Calculated properties

When bis(ethylcyclopentadienyl)ruthenium adsorbed on a full inhibitor layer of aniline (bound by aniline → C6H6N* + H*; 1.7 per nm²) on bare amorphous HfO2 (1.19 nm² cell) is calculated with transition-state theory on ωB97M-V//r²SCAN+rVV10 (remark: not checked against measurements; crowded by its periodic images; one patch of a glass that a learned potential made; with estimated vibrations), the Arrhenius parameter E$_{a}$ of molecular desorption at 250 °C is 1.07 eV, the log10 of the molecular desorption rate constant in s⁻¹ at 150 °C is 5.5, the log10 of the molecular desorption rate constant in s⁻¹ at 250 °C is 7.9 and the log10 of the molecular desorption rate constant in s⁻¹ at 350 °C is 9.6.
When the reaction C8H18O3P* + H2O → OctPO3H2 + OH* at a full inhibitor layer of octylphosphonic acid (bound by OctPO3H2 + OH* → PC8H18O3* + H2O; 4.1 per nm²) on amorphous SiO2 with 4.1 OH per nm² (1.45 nm² cell, gas at 10 Pa) is calculated with transition-state theory on rev-vdW-DF2//r²SCAN+rVV10 (remark: r2SCAN+rVV10 missed its lab check on layers' densities and losses; one patch of a glass that a learned potential made; the reference surface relaxed to a lower form; the slab has a lower form), the E$_{A}$ (Arrhenius) for volatile product desorption at 250 °C is 1.22 eV and the decadic logarithm of the rate constant for release of the gaseous product from the surface in s⁻¹ at 250 °C is 10.6.